Q: What does r2SCAN+U+rVV10 give for V₂O₂IBr (Pmm2)?
A: The average V Bader charge is 1.82 e, the average O Bader charge is -1.29 e, the average I Bader charge is -0.47 e and the average Br Bader charge is -0.59 e.

Q: What does r²SCAN give for Cu₂Au₄AlSn (R3̄m)?
A: The average Cu Bader charge is 0.34 e, the average Au Bader charge is -0.85 e, the average Al Bader charge is 2.00 e and the average Sn Bader charge is 0.73 e.